Calculated properties

1. WSeTe, 2D sheet: HSE06@PBE calculated band gap 1.8 eV